{"formula": "tetragonal FeNiGa2", "sg": "P4/mmm", "xc": "r2SCAN meta-GGA", "bulk modulus B0 [GPa]": 150}
{"formula": "C4H8BrNO2", "sg": "P212121", "xc": "r²SCAN+rVV10", "c-axis hole effective mass [m_e]": 7.9, "hole effective mass along [100] [m_e]": 8.7, "mh* along b [m_e]": 19}